DFT results

We ran r²SCAN on ZrTi2CrN4 (space group R3m) (remark: without LO-TO splitting) and found that its top zone-centre optical mode is 624 1/cm.
We ran GGA-PBEsol on W8Nb (space group I4/mmm) (remark: without LO-TO splitting) and found that its top zone-centre optical mode is 254 1/cm.
We ran GGA-PBEsol on CaCuIn (space group P-62m) (remark: without LO-TO splitting) and found that its top zone-centre optical mode is 188 1/cm.
We ran GGA-PBEsol on Hg3Cd2S2Te3 (space group R3m) (remark: without LO-TO splitting) and found that its top zone-centre optical mode is 278 1/cm.
When Bi2In3Ba2 (space group C2/m) is calculated with GGA-PBEsol (remark: without LO-TO splitting), the top zone-centre optical mode is 132 1/cm.
When Ga4Rh5Fe (space group P4/mmm) is calculated with PET-OMat-S (machine-learned potential) (remark: without LO-TO splitting), the top zone-centre optical mode is 244 1/cm.
We ran GGA-PBEsol on InSc2Y3N6 (space group C2/m) (remark: without LO-TO splitting) and found that its top zone-centre optical mode is 588 1/cm.
When Bi2CaO4 (space group Fdd2) is calculated with GGA-PBEsol (remark: without LO-TO splitting), the top zone-centre optical mode is 524 1/cm.
We ran MACE-MPA-0 (machine-learned potential) on PtW4Ta5 (space group P4/mmm) (remark: without LO-TO splitting) and found that its top zone-centre optical mode is 175 1/cm.
When BaSbAsO6 (space group P312) is calculated with MACE-MPA-0 (machine-learned potential) (remark: without LO-TO splitting), the top zone-centre optical mode is 673 1/cm.
When CrTi2 (space group I4/mmm) is calculated with PET-OMat-S (machine-learned potential) (remark: without LO-TO splitting), the top zone-centre optical mode is 277 1/cm.
We ran SevenNet-0 (machine-learned potential) on Ti2FeIn (space group P4/mmm) (remark: without LO-TO splitting) and found that its top zone-centre optical mode is 261 1/cm.